DFT results

With PBEsol+DMFT, we obtain for AgCu2Cl4 (P-42m) (P = 1 GPa) a largest persistent d-electron local moment in the paramagnet of 0.006 μB, an instantaneous d-shell moment (maximum over sites) of 0.157 μB and a quasiparticle mass enhancement of 1.000.

With r2SCAN, we obtain for InY2Pd3 (P4/mmm) (remark: doubtful: the k-mesh, or the interpolation on it, may be too coarse) a cell parameter a of 3.460 angstrom and a cell parameter along the c axis of 10.10 angstrom.